hybrid DFT (HSE06) predicts that Ti<sub>2</sub>CrN<sub>3</sub> (space group I4/mmm) ((001) biaxial strain, ε = -0.75%) has a magnetic moment of 0.3 μB per atom. PET-MAD-S 1.6 (machine-learned potential) predicts that BaBi (space group P-6m2) (remark: doubtful) has a formation energy of -1.1 eV per atom. DFT (r2SCAN) gives ordered Ba<sub>0.75</sub>Sr<sub>0.25</sub>Mg (space group P4/mmm) a volume of 41 Å³ per atom. PET-OMat-S (machine-learned potential) gives ordered Mg<sub>0.5</sub>Zn<sub>0.5</sub>Se<sub>0.75</sub>Te<sub>0.25</sub> (space group P3m1) (same cell size and shape as Cd<sub>2</sub>Zn<sub>2</sub>Se<sub>3</sub>Te) a shear modulus (Hill average) of 18.32 GPa, a Young's modulus (Hill average) of 46.98 GPa, an elastic constant C11 of 59.65 GPa, an elastic constant C12 of 24.12 GPa, an elastic constant C13 of 20.37 GPa and an elastic constant C33 of 74.85 GPa. PBEsol+SOC gives FePd<sub>2</sub>Au (space group P4/mmm) (up-up-down magnetic order) a density of states within about 0.4 eV of the Fermi level of 0.849 states/eV per atom, a largest spin moment on one atom of 3.030 μB, a largest orbital moment on one atom, in size of 0.065 μB and an energy relative to the parallel start of 92.65 meV per Fe atom. r2SCAN+rVV10 predicts that Ni<sub>7</sub>Ag (space group Fm-3m) (same cell size and shape as Cu<sub>7</sub>Ag) has a magnetic moment of 0.6 μB per atom. DFT (PBEsol) gives RbAlBiH (space group R3m) a shear modulus (Hill average) of 14.68 GPa, a Young's modulus (Hill average) of 36.62 GPa, an elastic constant C11 of 54.37 GPa, an elastic constant C12 of 21.21 GPa and an elastic constant C13 of 8.77 GPa. MS-PBEl gives NbRuCoGa (space group F-43m) (same cell size and shape as NbRuCoAl) a density of states within about 0.2 eV of the Fermi level of 0.383 states/eV per atom, a mean Fermi velocity of 3.415 10⁵ m/s, a spin polarisation near the Fermi level of 99.22 % and a largest spin moment on one atom of 1.175 μB.